First-principles data

Crystal; Case; Functional; Remark; Quadrupole coupling C_Q of ¹⁷O [MHz]
low-density a-InGaZnO4 model with ρ = 5.24 g·cm⁻³; "O atom (bonded to 1 In, 1 Ga and 2 Zn; 2.57 Å from the defect) at interstitial H (charge -1; as H on metal; nearest metals Ga at 1.5 Å, Zn at 2.7 Å, Ga at 2.8 Å, Ga at 3.0 Å and In at 3.0 Å)"; HSE06 on r2SCAN geometries; "such values missed their lab check; a learned potential made the glass; usually not the lowest form at this charge"; -4.00